Calculated properties

In₈N₅P₃ [Pm], neutral interstitial H, 32-atom cell, from the pure elements | PET-OMat-S (machine-learned potential) | formation energy -0.07 eV
CaPtGe [P21/c] | r²SCAN | mean density of states in a window of roughly ±0.4 eV centred on E_F 0.250 states/eV per atom
C15 TiCo₂ | LDA | mean density of states in a window of roughly ±0.4 eV centred on E_F 1.418 states/eV per atom
TaNb₅AsP₅ [P1], Pb substitutional on As, 1 in 4 | PET-OMAD-S (machine-learned potential) | substitution energy E_sub 3.17 eV